GeSc2Se2Te2 in R3m; PBE+D3(BJ); density of states N(E) averaged over approximately EF ± 0.2 eV 0.795 states/eV per atom
trigonal MoS8Ta4 in P-3m1; optB88-vdW; density of states N(E) averaged over approximately EF ± 0.4 eV 0.507 states/eV per atom
tetragonal BiO6Pb2Ta in P4/mmm; DFT-PBE; formation energy -1.49 eV per atom
PbCl2 in P42/mnm; GLLB-SC; conduction-band effective mass 0.70 m0